Computed values

r2SCAN run on InGaZnO₄ in the amorphous phase, O atom (bonded to 1 In and 3 Zn; 3.06 Å from the defect) at an O vacancy (charge 0; the missing O was bonded to 3 In; nearest metals In at 1.7 Å, In at 1.8 Å, In at 2.1 Å, Zn at 3.1 Å and In at 3.2 Å) (remark: not checked against measurements; a learned potential made the glass; with the core hole its sign may differ) finished: initial-state chemical shift of the O 1s binding energy from its mean in the defect-free film = 0.04 eV, change in the atom's initial-state O 1s binding energy on introducing the defect = -0.16 eV
PBE0-D3(BJ) run on gas-phase reaction Ta(OtBu)5 → Ta(OH)(OtBu)4 + Me2C=CH2 (remark: not checked against measurements) finished: ΔrH(298 K) = 67.6 kJ/mol, ΔS(298 K, 1 bar) for the reaction = 204 J/(mol K)
rev-vdW-DF2//r2SCAN+rVV10 run on SiCl4 adsorbed on a free sheet of graphene, coverage 0.77 per nm², intact (remark: not checked against measurements) finished: adsorption energy (negative if bound) = -0.37 eV
optB88-vdW//rev-vdW-DF2 run on the reaction MoO2(acac)2(g) + 6 SiH(CH3)3(g) → Mo(s) + 6 Si(CH3)3(OH)(g) + 5/2 CHCCCH(g) + 9/2 H2(g), acac: acetylacetonate (remark: this method missed its lab check, putting depositions too far uphill) finished: E_elec(products) − E_elec(reactants) = 6.83 eV, Gibbs reaction energy at 200 °C, all gases at 1 bar each = 1.53 eV, Gibbs reaction energy at 300 °C, all gases at 1 bar each = 0.57 eV, Gibbs reaction energy at 400 °C, all gases at 1 bar each = -0.40 eV